hexagonal SnAu [P6_3/mmc, No. 194], NiAs-type crystal, [2-1-10] shear loading on (0001), cell otherwise free to relax by PBEsol (remark: not checked against measurements; in r2SCAN an instability sets in before the peak) → engineering shear strain at the peak stress 22.8 %
low-cristobalite SiO2(101) (single-silanol coverage: 4.9 nm⁻²), band of the Hf-N stretch of N bonded to two C, Hf and Zn (mixed with the skeletal bend at N bonded to two C, Hf and Zn; skeletal bend at Zn bonded to N and three O; one mode per cell) at the reacting site after the step Zn-O-H* + Hf(NMe2)4 → Zn-O-Hf(NMe2)3* + HNMe2 (earlier: ZnMe2 binds at O-H and loses Me as CH4, then H2O replaces the grafted group's Me with OH, releasing CH4), slab model with a cell area of 1.6 nm² by PBEsol (remark: such values missed their lab check in r2SCAN+rVV10; the product may have lower forms) → harmonic wavenumber 478 cm-1